r2SCAN+rVV10 run on amorphous Al0.53Hf0.47O1.73 (remark: a learned potential made the glass) finished: density = 6.66 g/cm³
r2SCAN+rVV10 run on amorphous S-As (38 at.% As, balance S) (remark: a learned potential made the glass) finished: density = 3.04 g/cm³
r2SCAN+rVV10 run on amorphous silicon phosphorus aluminum oxide (Si0.69P0.21Al0.1O2.055) (remark: a learned potential made the glass) finished: density = 2.33 g/cm³
r2SCAN+rVV10 run on amorphous Hf63Zr20Al17 oxide (remark: a learned potential made the glass) finished: density = 7.794 g/cm³, Young's modulus = 140.256 GPa, mean coordination of the cations = 6.100, mean bond length = 2.072 Å, formation energy = -3.624 eV/atom
r2SCAN+rVV10 run on amorphous Sb-Te-Se (26 at.% Te and 21 at.% Se, balance Sb) (remark: a learned potential made the glass) finished: density = 5.74 g/cm³
r2SCAN+rVV10 run on amorphous Si-K-Mg-O (cation ratio Si:K:Mg = 77:14:9) (remark: a learned potential made the glass; the cells have voids) finished: density = 2.36 g/cm³
r2SCAN+rVV10 run on amorphous silicon calcium boron oxide (Si0.39Ca0.37B0.24O1.51) (remark: a learned potential made the glass) finished: density = 2.688 g/cm³, Young's modulus = 67.720 GPa, mean coordination of the cations = 4.684, mean bond length = 1.982 Å, formation energy = -3.056 eV/atom
r2SCAN+rVV10 run on amorphous hafnium zirconium yttrium oxide (Hf0.63Zr0.27Y0.1O1.95) (remark: a learned potential made the glass) finished: density = 7.98 g/cm³
r2SCAN+rVV10 run on amorphous Ge-Se-Te-S (25 at.% Se, 24 at.% Te and 19 at.% S, balance Ge) (remark: a learned potential made the glass) finished: density = 4.29 g/cm³
r2SCAN+rVV10 run on amorphous zirconium gallium tungsten oxide (Zr0.51Ga0.26W0.23O2.1) (remark: a learned potential made the glass) finished: density = 5.629 g/cm³, Young's modulus = 92.230 GPa, mean coordination of the cations = 5.684, mean bond length = 2.021 Å, formation energy = -2.884 eV/atom
r2SCAN+rVV10 run on amorphous Se-As (26 at.% As, balance Se) (remark: a learned potential made the glass) finished: density = 4.359 g/cm³, Young's modulus = 13.347 GPa, mean coordination = 2.257, mean bond length = 2.407 Å, formation energy = 0.010 eV/atom
r2SCAN meta-GGA run on amorphous Co-Si-Nb (15 at.% Si and 10 at.% Nb, balance Co) (remark: a learned potential made the glass; some cells are partly ordered) finished: density = 8.25 g/cm³